Computed values

1. Sc4NS (C2/m), Br substituting for S, 1 in 6: DFT-LDA density of states within about 0.4 eV of the Fermi level 0.713 states/eV per atom
2. Ag4GeSb3Te8 (R-3m, rhombohedral): optB86b-vdW density of states within about 0.4 eV of the Fermi level 0.317 states/eV per atom
3. Al5Ba4CaSn (P-6m2, hexagonal), neutral aluminum vacancy (V_Al) (3-fold site), simulation box of 33 atoms: r2SCAN+SOC (remark: doubtful: the average over energy may be far from the value at the Fermi level itself, and can even change the other way) density of states within about 0.4 eV of the Fermi level 0.331 states/eV per atom
4. Al4BaZn3 (P4/mmm, tetragonal), lead incorporated on the aluminum sublattice (Pb_Al), substitution level 1/16: optB88-vdW density of states within about 0.4 eV of the Fermi level 0.339 states/eV per atom
5. PdS6Ta2 (C2/m, monoclinic), nitrogen incorporated on the sulfur sublattice (N_S) (site 2 of 3), substitution level 1/18: HSE12 density of states within about 0.4 eV of the Fermi level 0.093 states/eV per atom
6. NbNiSi (P4/nmm, tetragonal): HSE density of states within about 0.4 eV of the Fermi level 0.554 states/eV per atom
7. Ca2CoGe4Ru3 (P-4m2, tetragonal), iron incorporated on the ruthenium sublattice (Fe_Ru) (site 1 of 3), substitution level 1/9: GGA-PBEsol (remark: doubtful: it relaxed to a cell whose proportions differ from the given one's by over 8%) density of states within about 0.4 eV of the Fermi level 0.626 states/eV per atom
8. In8Te3Se2S3 (Cm), neutral In-on-Te antisite (site 1 of 3), 48-atom cell: MS1 density of states within about 0.4 eV of the Fermi level 0.323 states/eV per atom
9. Co2Ni3Pt (R-3m, rhombohedral): OFR2 density of states within about 0.4 eV of the Fermi level 1.171 states/eV per atom, spin polarisation near the Fermi level -66.09 %, largest spin moment on one atom 1.893 μB
10. V12NiSi3 (Pmmm): HISS density of states within about 0.4 eV of the Fermi level 0.675 states/eV per atom
11. Mg3Pt12Sc (P4/mmm, tetragonal): r2SCAN+SOC density of states within about 0.4 eV of the Fermi level 0.736 states/eV per atom
12. Co3IrRu3 (P3m1, trigonal), nickel incorporated on the cobalt sublattice (Ni_Co) (site 1 of 6), dopant: Ni, 5.56%: r²SCAN density of states within about 0.4 eV of the Fermi level 0.924 states/eV per atom, spin polarisation near the Fermi level -15.60 %, net spin moment of the cell 33.19 μB, largest spin moment on one atom 2.039 μB
13. Ag14GaSn (Amm2, orthorhombic), neutral silver vacancy (V_Ag) (site 7 of 7), simulation box of 32 atoms: r²SCAN density of states within about 0.4 eV of the Fermi level 0.279 states/eV per atom
14. MoN (P63/mmc), Sr substituting for Mo (site 1 of 2), 1 in 16: MVS density of states within about 0.4 eV of the Fermi level 0.378 states/eV per atom
15. β-niobium hemicarbide, nitrogen incorporated on the carbon sublattice (N_C) (site 2 of 2), substitution level 1/9: GGA-PBEsol density of states within about 0.4 eV of the Fermi level 0.452 states/eV per atom
16. BaPd2Al5 (Immm): r2SCAN+SOC density of states within about 0.4 eV of the Fermi level 0.320 states/eV per atom
17. tin ditelluride (Pa-3, cubic): DFT-LDA (remark: doubtful) density of states within about 0.4 eV of the Fermi level 0.568 states/eV per atom
18. Ti3ZnN (Cmcm), Cu substituting for Zn, 16.7% Cu: r²SCAN density of states within about 0.4 eV of the Fermi level 0.663 states/eV per atom
19. NbIr (Pmma), Au substituting for Nb (site 2 of 2), 1 in 12: HSE density of states within about 0.4 eV of the Fermi level 0.564 states/eV per atom
20. FeIrPt6 (C2/m, monoclinic), cobalt incorporated on the iron sublattice (Co_Fe), substitution level 1/4: r²SCAN density of states within about 0.4 eV of the Fermi level 0.817 states/eV per atom, spin polarisation near the Fermi level -0.96 %, net spin moment of the cell 18.46 μB, largest spin moment on one atom 3.556 μB
21. CaRhGa3 (I4mm), neutral Ga-on-Rh antisite, 25-atom cell: GGA-PBEsol density of states within about 0.4 eV of the Fermi level 0.436 states/eV per atom
22. W5Mo7 (P2/m), neutral W-on-Mo antisite (site 4 of 4), 24-atom cell: r2SCAN+SOC density of states within about 0.4 eV of the Fermi level 0.512 states/eV per atom
23. GaPdSc3Sn (I4/mmm, tetragonal): rev-vdW-DF2 density of states within about 0.4 eV of the Fermi level 0.808 states/eV per atom
24. BaMn3O6 (C2/m), N substituting for O (site 6 of 7), 1 in 24: HSE12s (remark: not the ground state; doubtful: the cell isn't fully relaxed) density of states within about 0.4 eV of the Fermi level 0.000 states/eV per atom, net spin moment of the cell 43 μB, largest spin moment on one atom 3.562 μB
25. Ni2SbSn (Pmmn, orthorhombic): HSE density of states within about 0.4 eV of the Fermi level 0.345 states/eV per atom
26. Pt5S4Se3Te3 (P3m1, trigonal): r2SCAN+D3(BJ) density of states within about 0.4 eV of the Fermi level 0.241 states/eV per atom
27. Pt3Se4Te2 (R3, rhombohedral), antimony incorporated on the tellurium sublattice (Sb_Te) (site 2 of 2), substitution level 1/8: rev-vdW-DF2 density of states within about 0.4 eV of the Fermi level 0.350 states/eV per atom
28. PdPt2RhSc4 (R-3m, rhombohedral), neutral platinum on the palladium site (Pt_Pd), simulation box of 32 atoms: HSE density of states within about 0.4 eV of the Fermi level 0.452 states/eV per atom
29. Fe3Ni2PdPt (P-1, triclinic): r²SCAN density of states within about 0.4 eV of the Fermi level 0.736 states/eV per atom, spin polarisation near the Fermi level -63.92 %, largest spin moment on one atom 3.159 μB, energy of mixing from Fe3Pt2Ni2 and Fe3Pd2Ni2 in the C2/m structure -2.432 meV/atom
30. C4NbTaTi2 (Pmmm, orthorhombic), neutral carbon vacancy (V_C) (next to 2 Nb, 2 Ta and 2 Ti), simulation box of 32 atoms: r²SCAN density of states within about 0.4 eV of the Fermi level 0.282 states/eV per atom
31. B2Nb2Ru (P4/mnc, tetragonal): HSE density of states within about 0.4 eV of the Fermi level 0.399 states/eV per atom
32. Pt2S2SeTe (Cm, monoclinic): N12 density of states within about 0.4 eV of the Fermi level 0.223 states/eV per atom